We ran a mean-field microkinetic model on optB88-vdW//rev-vdW-DF2 (worse than guessing on published processes) on thermal TiSi2 ALD on Si-terminated C49-TiSi2(021) (a < c < b) using TiF4/Si2H6 cycles (doses: 10 Pa for 2 s then 100 Pa for 10 s, with 5 s purges) (remark: this model missed its lab check; some by-products' volatility is assumed; no growth of TiSi2; that may be false, as this functional puts deposition too far uphill) and found that its net Si loading per cycle at T = 100 °C is 0.012 atoms/nm² and its net Ti loading per cycle at T = 100 °C is 0.0059 atoms/nm².